Computed values

We ran transition-state theory on PBEsol with r2SCAN+rVV10's prefactor on a stepped Mo(110) surface with a single Rh adatom at a close-packed step (remark: the same calculation in r2SCAN+rVV10 missed its lab check on barriers; the prefactor is assumed, and may be tenfold off) and found that its step-down rate per path via exchange with a step-edge atom at 25 °C is 0.00012 s⁻¹, its step-down rate per path via exchange with a step-edge atom at 100 °C is 0.21 s⁻¹, its step-down rate per path via exchange with a step-edge atom at 250 °C is 1100 s⁻¹ and its step-down rate per path via exchange with a step-edge atom at 400 °C is 120000 s⁻¹.
When the hydrogen-phosphorus pair (H_i–P_Si) in β-silicon nitride (charge -2, C1 symmetry, local vibrational mode: the highest of 2, mainly a stretch of N-H) is calculated with r2SCAN meta-GGA, the H→D isotope shift of the defect's harmonic vibrational frequency is -893.3 cm^-1, the ν(H)/ν(D) (harmonic, H → D at the defect) is 1.368 and the change in harmonic vibrational frequency upon ¹⁵N labeling of one ¹⁴N located 1.02 Å from the H of the defect is -7.3 cm^-1.
When the band of the Si-H stretch of SiH bonded to three Si (4 modes per cell) on NH2/H-terminated Si(100)-(2×1) (one of each per dimer, all NH2 on the same side of the dimer row) (1.2 nm² surface cell) is calculated with DFT (PBEsol), the intensity-weighted mean harmonic frequency is 2066 cm^-1.
When SiHCl3 adsorbed on non-crystalline SiO2 with 4.1 surface OH groups per square nanometer (cell footprint 1.45 nm², gas pressure set to 10 Pa) is calculated with transition-state theory on HSE06-D3(BJ)//r2SCAN+rVV10 (remark: not checked against measurements; one patch of a glass that a learned potential made; the slab has a lower form), the log10 of the equilibrium fractional coverage by the intact molecule at 250 °C, ignoring reactions is -5.3.
When the R3m phase of InGaZnO4 with tungsten impurities occupying 6.25% of the indium lattice sites (7.7×10²⁰ per cm³) (crystal with Ga and Zn in separate layers, periodic array of neutral dopants, at the undoped r2SCAN lattice, site symmetry 3m, no spin-orbit coupling) is calculated with r2SCAN meta-GGA (remark: not checked against measurements; dopant states pin the Fermi level, so the carrier count is an estimate), the mean energy of the lowest majority-spin W d level in the conduction band (above the valence band edge) is 2.12 eV, the bottom of the lowest majority-spin W d level in the conduction band (above the valence band edge) is 2.09 eV, the top of the lowest majority-spin W d level in the conduction band (above the valence band edge) is 2.17 eV, the occupied fraction of the lowest W d-derived majority-spin level inside the conduction band is 100 % and the share on W of the lowest majority-spin W d level in the conduction band is 72 %.
When SiH2Br2(ads) → SiHBr2(ads) + H(ads) on C54-TiSi2(131) (Si/Ti termination, a < b < c) is calculated with harmonic transition-state theory on r2SCAN+rVV10//rev-vdW-DF2 (remark: the same calculation in rev-vdW-DF2 missed its lab check on barriers; an adsorbate has partly split; the barrier may be too low, as DFT didn't follow the whole path; it probably has a faster way to split), the base-10 logarithm of the forward reaction rate constant in s⁻¹ at 200 °C is 9.8, the base-10 logarithm of the forward reaction rate constant in s⁻¹ at 300 °C is 10.4 and the base-10 logarithm of the forward reaction rate constant in s⁻¹ at 400 °C is 10.8.
When an aluminum vacancy defect (VAl) in copper dialuminide (space group I4/mcm) is calculated with RPBE + dilute-defect thermodynamics (remark: not checked against measurements), the effective energy of formation of the defect at low temperature, stoichiometric crystal is 1.17 eV.
When polar orthorhombic (Pca21) ZrO2 with La on 12.5% of the cation sites and compensating vacancies on 3.12% of the O sites (zero stress, one Zr28La4O62 special quasirandom structure (SQS)) is calculated with DFT (PBEsol) (remark: not checked against measurements; the polar phase is strongly distorted), the tr(ε∞)/3 is 5.39.
When an H atom (neighbours Zn at 1.66 Å (which has 3 O), Zn at 1.67 Å (3 O); nearest O at 2.69 and 2.73 Å) at an O vacancy holding one H (charge +1; as H on metal; the missing O was bonded to 1 Ga and 2 Zn; nearest metals Zn at 1.7 Å, Zn at 1.8 Å, Ga at 2.6 Å, Zn at 3.1 Å and Ga at 3.2 Å) in amorphous InGaZnO_x (In/Ga/Zn molar ratio 1/1/2) is calculated with HSE06 on r2SCAN geometries (remark: such values missed their lab check, which had only other elements; a learned potential made the glass), the ²H QCC (C_Q) is 0.064 MHz and the ηQ is 0.47.
When atomic F adlayer on Si-terminated CoSi2(111) (supercell area of 1.12 nm²) is calculated with rev-vdW-DF2 (remark: not checked against measurements; lies above a mixture of thinner and denser layers in rev-vdW-DF2), the average formation energy per adsorbate at a coverage of 3.6 nm⁻², relative to gas-phase F2 is -3.87 eV and the average formation energy per adsorbate at a coverage of 5.4 nm⁻², relative to gas-phase F2 is -3.90 eV.
When an O atom (neighbours Ga at 1.85 Å (which has 4 O), Ga at 1.86 Å (4 O), Ga at 1.88 Å (4 O)) in Ga2O3 with an amorphous structure (quenched sample no. 2, free of defects) is calculated with r2SCAN meta-GGA (remark: not checked against measurements; a learned potential made the glass), the initial-state O 1s core-level binding energy shift relative to the O average in the defect-free film is 0.28 eV.
When a Si dangling bond (backed by three Si, a model of the Pb1 centre) with added S near the interface of SiO2 on Si(001) (0.7 Å into the Si from interface 2) is calculated with r2SCAN meta-GGA (remark: one site in one model; the site was built around H, so may be tight; a lower structure may be missing; not checked against measurements), the passivation reaction energy (negative if exothermic) exchanging atoms with orthorhombic S8 (Fermi level at mid-gap of Si) is -0.54 eV and the passivation reaction energy (negative if exothermic) from H2S, releasing H2 (Fermi level at mid-gap of Si) is -0.26 eV.
We ran optB88-vdW//rev-vdW-DF2 on EtCpH* → EtCp* + H* on the Ru(0001) surface (EtCpH: 1-ethylcyclopentadiene) (remark: the same calculation in rev-vdW-DF2 missed its lab check) and found that its reaction barrier measured from the adsorbed reactant is 0.33 eV and its apparent activation energy relative to the gas-phase reactant is -1.98 eV.
We ran a collision-limit estimate on r2SCAN-D4//PBE0-D3(BJ) on the gas-phase reaction VEtCl3 → VCl3 + Et (remark: not checked against measurements) and found that its log10 of the upper limit to the high-pressure-limit rate constant (s⁻¹) at 200 °C is -0.3, its log10 of the upper limit to the high-pressure-limit rate constant (s⁻¹) at 300 °C is 3.1 and its log10 of the upper limit to the high-pressure-limit rate constant (s⁻¹) at 400 °C is 5.5.
When a Zr atom (bonded to 8 O at 2.01 to 2.53 Å; 5.2 Å into the orthorhombic Hf0.5Zr0.5O2 from the electrode's outer plane that the polarization points away from) in a stack of orthorhombic Hf0.5Zr0.5O2 between TiN(111) electrodes is calculated with r2SCAN meta-GGA (remark: one small model of the interface; the stack's own moments are left out), the Zr Bader charge (ground state) is 2.69 e.
When a native aluminum interstitial (Al_i) in zirconium trialuminide (space group Pm-3m) is calculated with PBEsol + dilute-defect thermodynamics (remark: not checked against measurements), the effective energy of formation of the defect at low temperature, stoichiometric crystal is 3.62 eV.
We ran r2SCAN+rVV10 on the reaction SiH3CH3(g) → SiH2CH3* + H* (dissociative adsorption) at the two atoms of one dimer (bare Si and bare Si) on clean Si(001)-2×1, with one As atom just under the site (2.36 nm² cell) (remark: this method missed its lab check on barriers) and found that its ΔE‡ measured from the infinitely separated reactants is -0.18 eV and its ΔE‡_rev is 2.01 eV.
When a Zn atom (bonded to 4 O; 2.71 Å from the defect) at an O vacancy (charge +2; the missing O was bonded to 2 In and 2 Zn; nearest metals Zn at 2.2 Å, In at 2.4 Å, In at 2.5 Å, Zn at 2.7 Å and Ga at 3.4 Å) in amorphous In-Ga-Zn oxide (In:Ga:Zn = 3:1:1) is calculated with r2SCAN meta-GGA (remark: not checked against measurements; a learned potential made the glass; without the cell's charged background, about 0.2 eV higher per unit of positive charge; with the core hole its sign may differ), the initial-state Zn 1s core-level binding energy shift relative to the Zn average in the defect-free film is 0.47 eV and the initial-state contribution to the Zn 1s binding energy shift, referenced to the same atom with no defect present is 0.20 eV.
When an In atom (bonded to 5 O at 2.02 to 2.26 Å) in amorphous ternary oxide containing indium and gallium in a mole ratio of 2 to 1 (quenched sample no. 1, free of defects) is calculated with r2SCAN meta-GGA (remark: such values missed their lab check, which had only other elements; a learned potential made the glass), the ¹¹⁵In NMR quadrupolar coupling parameter C_Q is 121 MHz and the ηQ is 0.69.
We ran HSE06 hybrid DFT on a nitrogen-for-oxygen substitution (NO) in quartz-type germanium dioxide (charge 0, spin 1/2, about C1 symmetry, nucleus: O with 2 Ge at 1.74 to 1.75 Å, 2.98 Å from the atom with the most spin) and found that its isotropic hyperfine interaction with the oxygen-17 nucleus is -0.32 MHz, its anisotropic ¹⁷O hyperfine coupling constant b (A∥ = a + 2b) is -3.29 MHz, its ¹⁷O quadrupole coupling constant is -7.59 MHz, its quadrupolar asymmetry parameter ηQ is 0.60, its Voronoi spin population of the atom is 0.016 electrons and its p-orbital spin population in the atom's PAW sphere is 0.015 electrons.
We ran one-shot HSE06 on r2SCAN+rVV10 orbitals and geometries on the 6-cation-layer brookite TiO2(100) slab in vacuum (3 adsorbed HF per face per 28 Å² surface unit cell, indices based on a 9.2 × 5.4 × 5.1 Å unit cell) (remark: not checked against measurements; some molecules are loosely bound and turn easily; sensitive to the arrangement of H) and found that its ionisation potential shift relative to the clean slab (measured from the bulk valence band maximum, averaged over the two faces) is -0.04 eV.
When the O atom (of those within 4 Å) whose 1s level changes most at an O vacancy (charge +2) in amorphous ternary oxide containing gallium and zinc in a mole ratio of 1 to 5 is calculated with r2SCAN ΔSCF (remark: not checked against measurements; a learned potential made the glass; without the cell's charged background, about 0.2 eV higher per unit of positive charge; some sites include a lasting rearrangement of the glass), the mean O 1s core-level binding-energy shift over 8 sites (relative to the O mean in the defect-free film) is 0.45 eV, the minimum ΔEB(O 1s) over 8 sites, referenced to the mean for O in the defect-free film is -0.85 eV and the O 1s chemical shift with respect to the average O 1s binding energy in the defect-free film, highest of 8 sites is 1.28 eV.
When the SiI3N(CH3)2/TiSi(210) adsorption system (Si-terminated surface, crystal axes chosen so that b < c < a) is calculated with r2SCAN+rVV10//rev-vdW-DF2 (remark: the same calculation in rev-vdW-DF2 missed its lab check), the ΔE_ads (negative for stable adsorption) is -1.33 eV and the ΔE_form against gas-phase CH4, NH3, SiH4, HI and H2 is -1.86 eV.
We ran ωB97M-V//ωB97X-D3(BJ) on gaseous Co(allyl)(CO)2⁺ (cation of: (allyl)dicarbonylcobalt) and found that its 2S+1 (ground state) is 2.
We ran ωB97M-V/C-PCM//B3LYP-D4 on the Ge-Ge bond-breaking attack of HF2⁻(aq) on the GeH(GeH3)(OH)-GeH3 cluster model of germanium (reactants plus 3 explicit H2O, etchant conc. 1 M, direct non-adduct route) (remark: this method missed its lab check) and found that its Gibbs free energy of the reactant complex relative to the separated reactants at 25 °C is 25.8 kJ/mol, its free energy of activation for step 1 (Ge-Ge bond rupture with Ge-F bond formation) relative to the separate reactants at 25 °C is 114.6 kJ/mol, its G_rel of the intermediate after bond scission and attachment of a new group to the center (25 °C, reference: separated reactants) is 110.5 kJ/mol, its TS2 free energy vs. free reactants (2 H transfers, 25 °C) is 121.1 kJ/mol and its Gibbs free energy change from the separated reactants to the product complex at 25 °C is 6.0 kJ/mol.
We ran HSE06 on r2SCAN geometries on an O atom (neighbours Ga at 1.88 Å (which has 4 O), Zn at 2.00 Å (4 O), In at 2.15 Å (6 O); 3.93 Å from the defect) at an O vacancy holding two H (charge 0; as two H on metals; the missing O was bonded to 1 Ga and 2 Zn; nearest metals Zn at 1.7 Å, Ga at 2.2 Å, Zn at 2.6 Å, Zn at 3.3 Å and Ga at 3.7 Å) in low-density non-crystalline InGaZnO4 (mass density 5.53 g/cm³) (remark: such values missed their lab check; a learned potential made the glass; includes a lasting rearrangement of the glass; the sign means little, as η is near 1) and found that its C_Q(¹⁷O) is 3.32 MHz and its ηQ is 0.85.
When the gas-phase dissociative ionization e⁻ + BuPO3H2 → nBu + PO(OH)2⁺ + 2 e⁻ (parent molecule: butylphosphonic acid) is calculated with ωB97M-V//ωB97X-D3(BJ) (remark: not checked against measurements), the thermochemical threshold at 0 K is 11.95 eV.
When the ligand dissociation step Pt(acac)2* → Pt(acac)* + acac* over Pt(111) (acac: acetylacetonate) is calculated with RPBE//rev-vdW-DF2 (remark: DFT didn't follow the whole path; the saddle is mainly another motion than the bond's breaking; the reactant is unbound in this method, so this means little), the reaction barrier measured from the adsorbed reactant is 0.65 eV.
We ran HSE06 ΔSCF on r2SCAN+rVV10 geometries on a Cl atom (in Cl3Hf; bonded to Hf; Cl-Hf 2.30 Å) of reacted HfCl4 (split into Cl3Hf (on Al and O) and Cl (on Al)) on clean a-Al2O3 slab (θ = 0.90 nm⁻²) (remark: its lab check passed, but had no case like this; one small patch, and a learned potential made the glass; other products may be lower) and found that its BE(Cl 2p3/2) relative to E_vac of the surface prior to adsorption (single-line experimental calibration) is 205.48 eV.
We ran r2SCAN ΔSCF on r2SCAN+rVV10 geometries on a surface Hf atom (bonded to 6 O, and to O of the adsorbate; 1.6 Å below the adsorbate-free surface's top heavy atom) beside intact adsorbed O3 on OH-terminated m-HfO2(-111) (terminal OH: 2.3 nm⁻², bridging OH: 2.3 nm⁻²) (θ = 0.76 nm⁻²) (remark: its lab check passed, but had no case like this; its calibration, in a metal, may not carry over; less sure for a transition metal in a compound) and found that its BE(Hf 4f7/2) relative to E_vac of the surface prior to adsorption (single-line experimental calibration) is 21.72 eV.
We ran DFT (PBEsol) on Ti3B4 (space group Immm) (remark: not checked against measurements) and found that its ballistic conductance per unit area across the (111) plane is 0.625 ×10¹⁵ S/m² and its average Sharvin conductance per unit area over all plane orientations is 0.548 ×10¹⁵ S/m².
When a bilayer van der Waals heterostructure of HfS2 on ZrS2 in the antiparallel AbC BaC configuration (site letters run upward, cations lowercase and anions uppercase, layers constrained to equal in-plane lattice constants) is calculated with HSE06 on r2SCAN+rVV10 geometries (remark: not checked against measurements), the Ev(Γ) vs. top-surface vacuum level is -7.045 eV, the contribution of layer 1 from the bottom to the valence band maximum is 53 %, the contribution of layer 2 from the bottom to the valence band maximum is 47 %, the CBM at M vs. vacuum (top surface) is -5.148 eV, the fraction of the CBM state localized on layer 1 from the bottom is 97 % and the fraction of the CBM state localized on layer 2 from the bottom is 3 %.